Computed values

crystal & space group & case & method & remark & result \\
\hline
C$_{18}$H$_{16}$N$_{2}$O$_{4}$ & P-1, no. 2 & - & PBEsol+D3(BJ) & doubtful & hole effective mass (harmonic mean over directions) 7.090 m0 \\
AgInSn & C2/m & - & HSE06 & - & calculated energy gap 0.00 eV \\
Co$_{2}$NiCu$_{4}$ intermetallic & P1, no. 1 & - & PBEsol & - & net spin moment 0.50 μ_B/atom \\
VCu$_{2}$ intermetallic & Cmcm, no. 63 & - & r2SCAN & - & formation energy 0.17 eV atom⁻¹ \\
UNi$_{5}$ intermetallic & F-43m, no. 216 & (111) plane strained biaxially by +1.5% & r2SCAN+SOC & - & calculated energy gap 0.00 eV \\
VHfS$_{4}$ (vanadium hafnium sulfide) & I-4, no. 82 & non-spin-polarized & PBEsol & - & electronic density of states near the Fermi level (within about 0.4 eV) 0.877 states/eV per atom; energy relative to the ferromagnetically initialized configuration 88.12 meV per V atom \\
Dy$_{2}$CuGa intermetallic & P4/mmm, no. 123 & - & SevenNet-l3i5 (machine-learned potential) & not the ground state; without LO-TO splitting & ω$_{max}$(Γ) 128 cm⁻¹ \\
TiFeN & P4/nmm & - & PBEsol+SOC & - & net spin moment 0.75 μ_B/atom \\